Ni3Cu (space group Pmmn, #59); r²SCAN+SOC; magnetic anisotropy constant 0.025 MJ/m³; magnetic anisotropy energy 0.0023 meV per magnetic atom
CaIrGa2Al2 (space group Pmma, #51), 193Ir Mössbauer parameters; DFT (r2SCAN); quadrupole splitting (Ir) 0.22 mm/s; field gradient Vzz (Ir) 1.22 ×10²¹ V/m²; field gradient's asymmetry (Ir) 0.98
ordered inverse spinel MgGa2O4 (space group P4122, #91), substitutional Cl on the O site, 8d site (0.01, 0.26, 0.75), growth conditions most favorable to the defect; r²SCAN with HSE06 band edges (remark: further charges may be stable); formation energy with Fermi level in mid gap 0.91 eV
MgPdIr2O6 (space group Cmmm, #65); DFT (r2SCAN); field gradient Vzz (Ir) 11.2 ×10²¹ V/m²; field gradient's asymmetry (Ir) 0.88
Sr2Au2Al3 (space group C2/m), 197Au Mössbauer spectrum; DFT (r2SCAN); quadrupole splitting (Au) -1.51 mm/s; field gradient Vzz (Au) -13.1 ×10²¹ V/m²; field gradient's asymmetry (Au) 0.76
AgC2N2H4S (space group P-1); r²SCAN+rVV10 and r²SCAN; hole polaron mass 5.4 m_e
Fe3Ni3Pt2 (space group Pmmm); r²SCAN+SOC; magnetic anisotropy constant 2.98 MJ/m³; magnetic anisotropy energy 0.31 meV per magnetic atom; magnetic anisotropy field 5.2 T; magnetic hardness parameter 1.35; bound on the energy product 410 kJ/m³
V3Cr2Fe (space group P4/mmm, #123); DFT (r2SCAN); spin wave stiffness 5780 meV Å²; exchange stiffness 33 pJ/m